According to r2SCAN, α′-Ag3In (Pm-3m) has a twice the first moment of the Eliashberg function α²F(ω) in r2SCAN of 39 meV² and a r2SCAN logarithmically averaged phonon energy ħω_log of 8.5 meV.
At the r2SCAN level, CaCoSi2 (P21/m) shows a twice the first moment of the Eliashberg function α²F(ω) in r2SCAN of 243 meV² and an electron-phonon-coupling-weighted log-average phonon energy of 25.9 meV.
According to r2SCAN, YCoGa3Ge (I4mm, tetragonal) has a twice the first moment of the Eliashberg function α²F(ω) in r2SCAN of 94 meV² and a r2SCAN logarithmically averaged phonon energy ħω_log of 13.4 meV.
According to r2SCAN, In3SnO6 (R-3) has a twice the first moment of the Eliashberg function α²F(ω) in r2SCAN of 511 meV² and a r2SCAN logarithmically averaged phonon energy ħω_log of 38.7 meV.
At the r2SCAN level, Hf2TcAl (P4/mmm, tetragonal) shows a twice the first moment of the Eliashberg function α²F(ω) in r2SCAN of 66 meV² and a r2SCAN logarithmically averaged phonon energy ħω_log of 17.1 meV.
At the r2SCAN level, D022 niobium trialuminide shows a twice the first moment of the Eliashberg function α²F(ω) in r2SCAN of 110 meV², a r2SCAN logarithmically averaged phonon energy ħω_log of 32.2 meV and a depairing critical current density in the clean limit of 0.00 MA/cm².
According to r2SCAN, Sc6CN2 (C2/m, monoclinic) has a twice the first moment of the Eliashberg function α²F(ω) in r2SCAN of 372 meV² and an electron-phonon-coupling-weighted log-average phonon energy of 33.3 meV.
According to r2SCAN, Cu3Ga (I4/mmm) has a twice the first moment of the Eliashberg function α²F(ω) in r2SCAN of 86 meV² and a r2SCAN logarithmically averaged phonon energy ħω_log of 14.2 meV.
According to r2SCAN, La2PtGe (P2_1/m, monoclinic) has a twice the first moment of the Eliashberg function α²F(ω) in r2SCAN of 39 meV² and a r2SCAN logarithmically averaged phonon energy ħω_log of 10.1 meV.
At the r2SCAN level, CaErTe2 (R-3m, rhombohedral) shows a twice the first moment of the Eliashberg function α²F(ω) in r2SCAN of 50 meV² and a r2SCAN logarithmically averaged phonon energy ħω_log of 9.4 meV.
At the r2SCAN level, ZrGa3 (I4/mmm, tetragonal) shows a twice the first moment of the Eliashberg function α²F(ω) in r2SCAN of 97 meV², a r2SCAN logarithmically averaged phonon energy ħω_log of 14.4 meV and a depairing critical current density in the clean limit of 0.00 MA/cm².
According to r2SCAN, Sc3GaN (Pm-3m, cubic) has a twice the first moment of the Eliashberg function α²F(ω) in r2SCAN of 231 meV², a r2SCAN logarithmically averaged phonon energy ħω_log of 29.2 meV and a thermodynamic critical magnetic field at 0 K of 0 mT.